Relaxed structures from a DFT study of these cases:
- an As vacancy with added F near the interface of Al2O3 on cation-terminated In0.5Ga0.5As(001)
- an As vacancy near the interface of Al2O3 on cation-terminated In0.5Ga0.5As(001)

They can include metastable forms and reference structures, such as a clean host or a free molecule. Learned potentials proposed many of the starting structures, and made any amorphous part.

A periodic cell (Al58As47FGa28H2In28O98, charge +1, net moment 1 μB), relaxed in HSE06:
262
Lattice="11.849 0 0 0 11.7451 0 0.4268 0.5867 31.418" pbc="T T T"
In 6.501 5.65 0.023
In 0.483 0.129 0.057
Ga 9.084 3.157 0.09
O 7.862 10.598 0.13
Ga 2.653 3.328 0.237
In 11.429 6.613 0.272
In 6.142 0.068 0.473
Ga 2.91 9.181 0.828
Ga 8.966 9.282 0.835
As 4.396 4.739 1.53
As 7.655 1.821 1.666
As 10.265 4.72 1.664
As 1.685 1.679 1.831
As 1.55 7.484 1.824
As 7.533 7.47 1.753
As 10.557 10.783 1.873
As 4.432 10.624 2.006
In 0.054 3.228 3.122
In 5.94 3.273 3.085
Ga 9.037 0.373 3.219
Ga 3.114 6.096 3.183
Ga 8.895 6.081 3.244
In 6.006 8.966 3.287
In 0.09 9.127 3.309
Ga 3.02 0.349 3.391
As 1.698 4.645 4.633
As 7.649 10.542 4.624
As 4.482 1.798 4.721
As 10.329 1.839 4.72
As 7.535 4.632 4.702
As 4.352 7.591 4.741
As 10.317 7.579 4.677
As 1.694 10.548 4.796
In 6.058 0.246 6.128
Ga 3.053 3.221 6.147
In 0.112 6.135 6.114
Ga 8.975 9.077 6.129
In 11.905 0.311 6.162
Ga 8.938 3.227 6.187
In 5.993 6.136 6.171
Ga 3.041 9.079 6.229
As 1.686 1.758 7.628
As 4.406 4.665 7.645
As 10.35 4.688 7.618
As 7.599 7.627 7.621
As 10.327 10.547 7.62
As 4.447 10.555 7.637
As 7.608 1.721 7.656
As 1.661 7.598 7.66
Ga 3.062 0.281 9.068
Ga 8.982 0.253 9.107
In 6.002 3.194 9.103
In 11.925 3.207 9.094
Ga 3.044 6.123 9.091
Ga 8.985 6.157 9.063
In 6.009 9.074 9.112
In 11.907 9.087 9.098
As 7.624 4.683 10.543
As 1.671 10.579 10.538
As 4.413 1.724 10.585
As 10.366 1.717 10.591
As 1.67 4.675 10.578
As 4.424 7.56 10.565
As 10.342 7.585 10.579
As 7.603 10.54 10.585
Ga 3.012 9.048 11.929
Ga 3.038 3.204 12.011
Ga 8.985 3.213 12
Ga 8.956 9.041 12.014
In 6.051 0.3 12.053
In 11.991 0.294 12.087
In 6.042 6.115 12.05
In 11.961 6.149 12.061
As 4.389 10.485 13.36
As 10.352 10.501 13.445
As 7.617 1.827 13.524
As 4.434 4.607 13.502
As 10.36 4.665 13.533
As 7.629 7.57 13.548
As 1.659 7.684 13.515
As 1.721 1.813 13.614
Ga 9.039 0.29 14.831
Ga 3.144 6.21 14.809
In 5.933 9.061 14.876
Ga 3.054 11.867 14.861
Ga 8.982 6.069 15.033
In 11.788 9.015 15.038
In 11.788 3.11 15.064
In 5.979 3.212 15.09
F 1.973 5.222 15.936
As 7.605 10.598 16.173
As 4.682 1.269 16.329
As 1.596 10.564 16.337
As 4.484 7.5 16.404
As 10.364 1.524 16.573
As 7.663 4.565 16.563
As 10.391 7.396 16.602
Ga 2.856 8.86 17.575
Ga 8.812 9.039 17.558
In 0.573 5.732 17.749
In 6.418 6.456 17.841
Ga 8.904 2.863 18.04
In 0.421 0.391 18.089
In 6.468 11.943 18.114
Ga 3.459 1.933 18.212
O 1.441 7.696 18.15
O 7.358 8.201 18.442
O 1.64 2.071 18.583
O 7.909 1.515 18.949
O 4.45 3.248 19.034
H 9.698 3.758 19.027
O 3.264 9.885 18.968
O 8.754 10.206 19.105
O 3.478 5.989 19.486
O 4.058 0.809 19.637
O 0.782 4.665 19.654
Al 0.874 8.269 19.686
O 5.91 10.53 19.702
Al 4.643 4.784 19.807
O 6.133 5.794 19.812
O 11.298 9.255 19.817
Al 7.261 9.361 19.808
Al 1.209 2.99 20.045
O 11.676 11.708 20.005
Al 4.101 10.828 20.109
Al 10.166 10.678 20.16
O 11.793 7.052 20.623
Al 4.437 2.267 20.732
Al 8.037 1.481 20.787
O 11.522 2.528 20.782
O 2.236 8.284 20.832
O 6.308 2.178 20.949
Al 3.157 6.813 20.943
O 9.608 0.536 21.114
O 2.635 2.975 21.102
Al 0.491 5.52 21.171
O 7.164 8.255 21.22
O 4.811 4.025 21.431
Al 6.223 6.712 21.366
O 8.596 3.119 21.492
Al 10.887 8.416 21.453
O 9.499 9.639 21.479
Al 11.464 0.875 21.648
O 3.233 10.606 21.744
Al 10.334 3.298 21.909
Al 6.757 3.693 21.943
O 2.146 5.666 21.917
O 4.577 6.953 21.966
O 7.401 11.926 21.96
O 4.362 1.134 22.217
O 10.975 4.941 22.161
Al 2.16 9.252 22.34
O 1.295 0.941 22.384
O 6.968 5.457 22.371
Al 3.074 4.131 22.451
O 9.821 7.429 22.498
O 0.335 9.11 22.496
Al 8.42 8.607 22.561
Al 6.044 1.07 22.667
Al 9.021 11.492 22.827
Al 2.887 12.045 22.85
O 10.894 11.465 23.024
O 11.055 2.334 23.211
O 6.571 2.698 23.384
Al 10.303 6.04 23.453
O 2.865 8.118 23.55
O 1.623 3.787 23.606
O 4.164 4.802 23.698
O 8.549 9.993 23.73
Al 1.101 2.082 23.784
Al 3.814 6.603 23.8
Al 11.861 10.277 23.815
O 7.573 7.721 23.879
O 8.889 1.191 23.953
O 1.853 10.388 23.99
Al 7.321 6.007 24.051
O 8.985 5.203 24.234
O 6.235 0.47 24.415
O 2.829 1.309 24.357
O 11.76 6.388 24.408
Al 7.391 1.788 24.626
Al 1.195 5.146 24.728
O 5.266 6.838 24.755
Al 10.349 1.715 24.899
Al 2.427 9.007 25.019
Al 8.18 8.966 25.149
O 12.123 1.488 25.22
Al 5.058 4.72 25.242
O 6.825 4.821 25.25
O 2.636 5.991 25.238
O 11.057 9.598 25.22
O 6.372 9.577 25.438
O 9.488 7.608 25.562
Al 8.57 4.173 25.718
Al 11.418 7.809 25.684
O 10.274 3.396 25.769
Al 3.718 1.512 25.888
Al 5.41 8.187 25.914
Al 6.109 11.256 25.901
O 4.637 3.084 25.961
O 7.873 2.555 26.076
O 1.271 8.357 26.149
O 3.739 8.814 26.152
O 9.778 0.539 26.284
O 1.053 4.352 26.308
O 4.608 11.868 26.559
O 8.626 9.74 26.717
Al 10.316 10.544 26.696
Al 0.76 1.095 26.836
O 4.545 5.405 26.905
Al 2.637 5.155 27.014
O 11.169 6.614 27.039
O 12.117 11.22 27.049
O 2.414 1.534 27.122
Al 11.441 3.709 27.091
Al 9.404 6.69 27.062
O 6.614 7.499 27.08
O 6.975 12.099 27.237
O 8.759 5.077 27.255
Al 8.494 1.317 27.386
Al 2.62 8.157 27.542
Al 4.867 3.714 27.726
O 11.572 2.113 27.866
O 1.945 6.517 27.96
Al 5.627 6.367 28.115
Al 7.67 8.867 28.051
O 3.116 3.861 28.202
O 10.858 9.489 28.207
O 4.202 7.631 28.332
Al 12.14 6.252 28.436
Al 5.435 12.187 28.372
O 4.924 2.157 28.48
O 8.823 2.711 28.537
O 6.29 4.653 28.453
O 8.895 7.494 28.479
O 6.113 9.73 28.465
O 1.99 9.581 28.645
Al 0.391 10.461 28.604
Al 8.028 4.256 28.719
O 11.776 4.542 28.681
Al 3.093 2.009 28.757
O 9.25 12.098 28.842
O 3.736 11.955 29.149
Al 10.586 1.446 29.228
Al 5.207 8.592 29.411
Al 10.029 8.509 29.46
O 8.485 9.54 29.522
O 11.476 7.223 29.677
Al 3.047 10.515 29.736
O 11.778 11.812 29.71
O 6.156 7.122 29.753
Al 8.075 11.189 29.782
O 6.527 12.075 29.847
O 1.731 2.174 29.917
Al 0.642 3.573 30.019
O 8.309 4.772 30.444
O 10.894 2.718 30.561
O 4.179 9.401 30.557
H 4.131 3.281 30.684
O 1.487 4.677 31.079
O 10.46 8.806 31.192
O 2.151 10.802 31.221

A periodic cell (Al58As47FGa28H2In28O98), relaxed in HSE06:
262
Lattice="11.849 0 0 0 11.7451 0 0.4268 0.5867 31.418" pbc="T T T"
In 6.493 5.663 0.024
In 0.491 0.132 0.068
Ga 9.076 3.161 0.081
O 7.861 10.604 0.129
Ga 2.657 3.336 0.245
In 11.419 6.624 0.272
In 6.142 0.074 0.476
Ga 2.913 9.186 0.83
Ga 8.964 9.289 0.842
As 4.395 4.75 1.537
As 7.653 1.831 1.667
As 10.26 4.725 1.661
As 1.687 1.692 1.839
As 1.546 7.492 1.825
As 7.529 7.481 1.759
As 10.557 10.791 1.876
As 4.431 10.633 2.011
In 0.053 3.242 3.136
In 5.942 3.285 3.097
Ga 9.038 0.385 3.228
Ga 3.112 6.108 3.195
Ga 8.896 6.092 3.252
In 6.008 8.98 3.303
In 0.092 9.138 3.321
Ga 3.022 0.361 3.404
As 1.698 4.661 4.646
As 7.65 10.559 4.636
As 4.484 1.811 4.731
As 10.328 1.852 4.731
As 7.536 4.647 4.711
As 10.318 7.593 4.685
As 4.351 7.604 4.752
As 1.694 10.562 4.807
In 0.118 6.158 6.136
Ga 8.979 9.095 6.147
In 6.063 0.266 6.153
In 11.908 0.328 6.185
Ga 3.054 3.235 6.169
Ga 8.94 3.244 6.206
In 5.994 6.152 6.192
Ga 3.041 9.094 6.25
As 1.688 1.774 7.646
As 10.36 4.701 7.628
As 7.603 7.645 7.634
As 10.329 10.565 7.638
As 7.608 1.746 7.677
As 4.405 4.683 7.662
As 1.659 7.625 7.685
As 4.446 10.574 7.651
Ga 3.061 0.297 9.102
Ga 8.992 0.282 9.135
In 6 3.219 9.14
In 11.932 3.228 9.129
Ga 3.038 6.137 9.122
Ga 9.001 6.177 9.079
In 6.011 9.095 9.13
In 11.914 9.123 9.144
As 7.655 4.698 10.55
As 10.377 1.738 10.622
As 4.397 1.754 10.612
As 1.673 4.69 10.614
As 4.421 7.585 10.575
As 10.359 7.596 10.6
As 1.66 10.629 10.589
As 7.606 10.566 10.594
In 6.076 6.147 12.034
Ga 2.998 9.065 11.956
Ga 8.971 9.069 12.023
In 6.049 0.329 12.064
Ga 3.005 3.198 12.089
Ga 9.019 3.249 12.051
In 11.944 6.137 12.119
In 0.171 0.389 12.182
As 4.363 10.535 13.361
As 10.38 10.516 13.448
As 7.629 1.839 13.53
As 4.493 4.623 13.467
As 7.627 7.618 13.54
As 1.671 7.68 13.545
As 10.389 4.642 13.61
As 1.641 1.95 13.769
Ga 9.078 0.318 14.832
Ga 3.286 6.272 14.78
In 5.962 9.154 14.857
Ga 3.009 11.924 14.856
Ga 9.008 6.125 15.021
In 5.998 3.233 15.101
In 11.768 9.004 15.071
In 11.882 3.473 15.506
F 2.401 5.245 16.065
As 7.641 10.629 16.166
As 4.686 1.272 16.317
As 1.605 10.549 16.345
As 4.563 7.582 16.376
As 10.378 1.55 16.542
As 7.699 4.571 16.558
As 10.399 7.389 16.65
Ga 8.813 9.03 17.53
In 0.662 5.534 17.589
Ga 2.843 8.803 17.561
In 6.432 6.446 17.816
Ga 8.918 2.824 18.034
In 0.381 0.38 18.058
O 1.441 7.585 18.104
In 6.468 11.934 18.093
Ga 3.45 1.901 18.198
O 7.362 8.192 18.43
O 1.634 2.034 18.582
O 7.893 1.502 18.955
O 4.442 3.209 19.04
H 9.685 3.728 19.039
O 3.296 9.802 18.963
O 8.751 10.194 19.096
O 3.487 5.954 19.463
O 4.032 0.775 19.633
O 0.784 4.63 19.62
Al 0.835 8.173 19.622
O 5.912 10.522 19.694
Al 4.653 4.754 19.787
O 6.135 5.774 19.797
O 11.297 9.213 19.794
Al 7.258 9.349 19.786
Al 1.206 2.962 20.032
O 11.67 11.673 19.994
Al 10.166 10.643 20.138
Al 4.096 10.793 20.085
O 11.759 7.009 20.617
Al 4.419 2.234 20.723
Al 8.028 1.459 20.779
O 11.521 2.5 20.782
O 2.193 8.234 20.795
Al 3.146 6.784 20.908
O 6.292 2.148 20.955
O 9.603 0.517 21.11
O 2.627 2.947 21.102
Al 0.483 5.481 21.131
O 7.16 8.242 21.208
Al 6.215 6.698 21.342
O 4.807 4.005 21.422
Al 10.887 8.388 21.434
O 8.583 3.097 21.492
O 9.507 9.616 21.469
Al 11.463 0.839 21.619
O 3.215 10.573 21.723
Al 10.325 3.268 21.898
Al 6.741 3.676 21.931
O 2.137 5.638 21.891
O 4.564 6.941 21.943
O 7.398 11.912 21.965
O 10.973 4.911 22.143
O 4.348 1.101 22.217
Al 2.141 9.216 22.292
O 1.284 0.917 22.379
Al 3.069 4.114 22.434
O 6.959 5.444 22.358
O 9.815 7.409 22.492
Al 8.418 8.591 22.545
O 0.324 9.088 22.49
Al 6.034 1.057 22.656
Al 9.02 11.482 22.816
Al 2.872 12.008 22.846
O 10.89 11.454 23.018
O 11.047 2.335 23.221
O 6.558 2.689 23.379
Al 10.307 6.013 23.427
O 2.847 8.102 23.525
O 1.622 3.77 23.602
O 4.155 4.795 23.683
O 8.548 9.979 23.717
Al 1.089 2.067 23.769
Al 3.806 6.594 23.768
Al 11.857 10.263 23.8
O 7.566 7.71 23.871
O 8.889 1.176 23.952
Al 7.331 5.993 24.029
O 1.848 10.38 23.976
O 8.987 5.189 24.224
O 6.23 0.463 24.414
O 2.82 1.289 24.352
O 11.75 6.37 24.401
Al 7.389 1.779 24.611
Al 1.19 5.13 24.715
O 5.245 6.834 24.743
Al 10.345 1.714 24.895
Al 2.419 8.993 24.993
Al 8.175 8.959 25.135
O 12.118 1.486 25.218
Al 5.048 4.731 25.229
O 6.819 4.827 25.239
O 2.627 5.98 25.226
O 11.053 9.593 25.212
O 6.366 9.575 25.43
O 9.48 7.607 25.559
Al 8.561 4.17 25.715
Al 11.408 7.798 25.669
O 10.265 3.393 25.778
Al 3.714 1.509 25.875
Al 5.402 8.182 25.894
Al 6.109 11.254 25.9
O 4.625 3.089 25.952
O 7.865 2.551 26.06
O 1.264 8.349 26.132
O 3.729 8.809 26.134
O 9.775 0.539 26.288
O 1.045 4.347 26.303
O 4.609 11.873 26.559
O 8.619 9.741 26.703
Al 10.312 10.542 26.683
Al 0.76 1.092 26.828
O 4.534 5.41 26.897
Al 2.627 5.154 27
O 11.159 6.614 27.036
O 12.115 11.218 27.044
O 2.412 1.532 27.116
Al 11.437 3.705 27.091
Al 9.394 6.694 27.058
O 6.599 7.503 27.072
O 8.741 5.085 27.249
O 6.976 12.097 27.24
Al 8.49 1.328 27.385
Al 2.613 8.156 27.526
Al 4.856 3.718 27.716
O 11.572 2.108 27.866
O 1.936 6.517 27.949
Al 7.659 8.876 28.038
Al 5.611 6.374 28.108
O 3.106 3.863 28.195
O 10.85 9.492 28.201
O 4.19 7.636 28.328
Al 12.133 6.255 28.432
Al 5.433 12.19 28.368
O 4.919 2.161 28.474
O 8.779 2.723 28.527
O 6.27 4.663 28.452
O 8.884 7.501 28.473
O 6.099 9.736 28.454
O 1.988 9.579 28.639
Al 0.39 10.455 28.595
Al 8.006 4.268 28.715
O 11.773 4.542 28.679
Al 3.088 2.009 28.75
O 9.254 12.116 28.852
O 3.732 11.956 29.145
Al 10.615 1.424 29.236
Al 5.198 8.598 29.403
Al 10.018 8.516 29.453
O 8.475 9.553 29.507
O 6.147 7.129 29.748
O 11.469 7.228 29.673
Al 3.043 10.516 29.733
O 11.791 11.8 29.712
Al 8.075 11.201 29.782
O 6.522 12.078 29.848
O 1.726 2.171 29.913
Al 0.643 3.575 30.018
O 8.301 4.785 30.44
O 10.893 2.716 30.554
O 4.176 9.404 30.555
H 4.128 3.29 30.685
O 1.489 4.677 31.076
O 10.448 8.814 31.185
O 2.152 10.805 31.221

A periodic cell (Al58As47FGa28H2In28O98), relaxed in HSE06:
262
Lattice="11.849 0 0 0 11.7451 0 0.4268 0.5867 31.418" pbc="T T T"
In 6.489 5.646 0.026
In 0.484 0.122 0.062
Ga 9.077 3.152 0.088
O 7.856 10.585 0.128
Ga 2.657 3.327 0.25
In 11.417 6.604 0.273
In 6.137 0.054 0.477
Ga 2.903 9.169 0.824
Ga 8.957 9.27 0.844
As 4.389 4.732 1.545
As 7.647 1.812 1.669
As 10.253 4.71 1.668
As 1.677 1.674 1.835
As 1.538 7.476 1.827
As 7.52 7.463 1.762
As 10.549 10.771 1.88
As 4.421 10.611 2.009
In 11.886 3.212 3.14
In 5.928 3.257 3.105
Ga 9.024 0.357 3.234
Ga 3.094 6.084 3.205
Ga 8.88 6.07 3.259
In 5.99 8.954 3.306
In 0.074 9.111 3.329
Ga 3.004 0.334 3.402
As 7.629 10.53 4.643
As 4.462 1.78 4.736
As 10.312 1.824 4.737
As 1.674 4.629 4.654
As 7.52 4.621 4.717
As 10.297 7.564 4.695
As 4.335 7.58 4.758
As 1.677 10.537 4.81
In 6.03 0.224 6.163
In 11.886 0.294 6.193
Ga 3.027 3.196 6.177
Ga 8.918 3.212 6.213
In 5.972 6.119 6.2
In 11.93 6.113 6.151
Ga 8.948 9.059 6.16
Ga 3.017 9.064 6.257
As 10.305 10.528 7.641
As 1.662 1.733 7.665
As 7.58 1.71 7.675
As 4.375 4.649 7.661
As 10.317 4.667 7.656
As 1.637 7.58 7.679
As 7.572 7.609 7.655
As 4.418 10.535 7.674
Ga 3.026 0.249 9.134
Ga 8.955 0.24 9.132
In 5.966 3.179 9.132
In 11.902 3.189 9.142
Ga 3.009 6.098 9.128
Ga 8.946 6.133 9.121
In 11.879 9.061 9.133
In 5.967 9.041 9.161
As 4.372 1.731 10.624
As 10.33 1.7 10.618
As 1.644 4.662 10.621
As 7.549 4.675 10.591
As 4.377 7.524 10.613
As 10.337 7.549 10.614
As 1.641 10.52 10.598
As 7.576 10.521 10.594
Ga 8.94 3.212 12.025
Ga 2.943 8.95 12.038
Ga 8.934 9.016 12.024
In 6.016 0.283 12.06
In 11.956 0.265 12.118
Ga 3.01 3.21 12.097
In 5.949 6.078 12.155
In 11.949 6.123 12.151
As 4.344 10.472 13.352
As 7.59 1.796 13.527
As 7.614 7.546 13.54
As 10.332 10.455 13.458
As 1.661 1.803 13.636
As 10.295 4.644 13.55
As 4.317 4.627 13.666
As 1.652 7.564 13.695
In 5.952 9.09 14.826
Ga 9.004 11.982 14.832
Ga 3.015 11.862 14.854
In 11.677 3.061 15.086
In 5.975 3.201 15.096
Ga 9.028 6.141 15.094
In 11.691 8.917 15.094
Ga 2.99 6.05 15.263
As 7.59 10.568 16.168
As 4.685 1.229 16.308
As 1.552 10.541 16.291
As 4.555 7.587 16.39
As 10.306 1.431 16.557
As 7.679 4.546 16.555
F 0.349 4.299 16.686
As 10.43 7.33 16.751
Ga 2.908 8.949 17.543
Ga 8.84 9.003 17.499
In 1.85 5.575 17.762
In 6.457 6.471 17.788
In 0.415 0.371 18.047
Ga 8.917 2.835 18.012
O 1.564 7.702 18.131
In 6.486 11.916 18.088
Ga 3.49 1.873 18.198
O 7.389 8.189 18.436
O 1.681 1.997 18.597
O 7.895 1.498 18.946
O 4.43 3.247 19.015
H 9.706 3.687 19.038
O 3.275 9.95 18.961
O 8.776 10.201 19.077
O 3.45 5.933 19.428
O 4.112 0.81 19.65
O 0.947 4.641 19.581
Al 0.87 8.222 19.62
O 5.939 10.515 19.708
Al 4.688 4.762 19.787
O 6.117 5.82 19.78
O 11.319 9.233 19.793
Al 7.295 9.353 19.776
Al 1.254 2.955 20.021
O 11.687 11.69 19.985
Al 10.182 10.658 20.122
Al 4.145 10.832 20.112
O 11.822 7.032 20.611
Al 4.449 2.26 20.732
Al 8.05 1.471 20.764
O 11.562 2.526 20.768
O 2.246 8.27 20.788
Al 3.157 6.802 20.913
O 6.32 2.182 20.953
O 9.627 0.537 21.103
O 2.663 2.94 21.114
Al 0.52 5.481 21.075
O 7.192 8.253 21.206
Al 6.246 6.718 21.334
O 4.827 4.031 21.413
Al 10.918 8.402 21.423
O 8.613 3.11 21.486
O 9.533 9.635 21.465
Al 11.488 0.851 21.608
O 3.259 10.595 21.742
Al 10.357 3.279 21.88
Al 6.793 3.686 21.933
O 2.167 5.645 21.877
O 4.586 6.938 21.911
O 7.421 11.93 21.956
O 11.01 4.923 22.099
O 4.381 1.126 22.225
O 6.993 5.457 22.34
Al 2.173 9.24 22.298
O 1.308 0.926 22.374
Al 3.088 4.12 22.437
O 9.845 7.419 22.475
Al 8.447 8.604 22.537
O 0.354 9.104 22.479
Al 6.064 1.073 22.659
Al 9.044 11.492 22.805
Al 2.902 12.033 22.846
O 10.914 11.468 23.013
O 11.072 2.346 23.207
O 6.591 2.703 23.381
Al 10.344 6.015 23.395
O 2.874 8.109 23.519
O 1.64 3.781 23.597
O 4.178 4.802 23.681
O 8.568 9.99 23.711
Al 1.107 2.077 23.763
Al 3.816 6.596 23.78
Al 11.878 10.273 23.794
O 8.911 1.186 23.946
O 7.592 7.717 23.86
Al 7.376 5.999 24.012
O 1.868 10.386 23.977
O 9.025 5.19 24.2
O 6.256 0.473 24.411
O 2.839 1.305 24.35
O 11.77 6.374 24.39
Al 7.415 1.787 24.614
Al 1.205 5.136 24.714
O 5.26 6.844 24.738
Al 10.368 1.717 24.886
Al 2.436 8.999 24.991
Al 8.193 8.967 25.128
O 12.138 1.489 25.21
Al 5.081 4.737 25.223
O 6.853 4.84 25.223
O 2.643 5.988 25.22
O 11.07 9.597 25.204
O 6.384 9.58 25.424
O 9.495 7.611 25.556
Al 8.593 4.176 25.702
Al 11.424 7.802 25.662
O 10.291 3.397 25.765
Al 3.733 1.518 25.875
O 4.655 3.093 25.945
Al 5.418 8.188 25.894
Al 6.126 11.26 25.894
O 7.888 2.561 26.062
O 1.28 8.35 26.125
O 3.745 8.816 26.131
O 9.793 0.542 26.281
O 1.066 4.352 26.299
O 4.624 11.875 26.551
O 8.635 9.746 26.698
Al 10.33 10.544 26.678
Al 0.776 1.095 26.824
O 4.557 5.412 26.888
Al 2.648 5.159 26.998
O 11.179 6.617 27.029
O 12.13 11.221 27.039
O 2.428 1.539 27.112
Al 11.456 3.708 27.086
Al 9.414 6.696 27.053
O 6.618 7.505 27.068
O 8.768 5.084 27.241
O 6.989 12.102 27.234
Al 8.507 1.324 27.379
Al 2.628 8.161 27.522
Al 4.877 3.719 27.709
O 11.585 2.111 27.859
O 1.953 6.521 27.944
Al 7.676 8.876 28.033
Al 5.632 6.374 28.103
O 3.128 3.868 28.19
O 10.866 9.492 28.198
O 4.208 7.637 28.318
O 6.297 4.66 28.437
Al 12.15 6.257 28.427
Al 5.445 12.192 28.365
O 4.932 2.162 28.468
O 8.824 2.722 28.523
O 8.899 7.499 28.468
O 6.116 9.733 28.455
O 2.001 9.584 28.63
Al 0.402 10.461 28.593
Al 3.101 2.015 28.75
Al 8.033 4.264 28.708
O 11.789 4.544 28.675
O 9.258 12.112 28.846
O 3.745 11.957 29.142
Al 10.607 1.441 29.225
Al 5.211 8.594 29.401
Al 10.032 8.514 29.451
O 8.492 9.551 29.5
O 6.155 7.12 29.747
O 11.485 7.228 29.669
Al 3.055 10.517 29.729
O 11.79 11.808 29.704
Al 8.082 11.197 29.78
O 6.532 12.078 29.845
O 1.735 2.173 29.905
Al 0.649 3.573 30.018
O 8.307 4.772 30.437
O 10.898 2.718 30.553
O 4.182 9.398 30.55
H 4.126 3.275 30.687
O 1.493 4.674 31.079
O 10.444 8.795 31.189
O 2.151 10.796 31.21
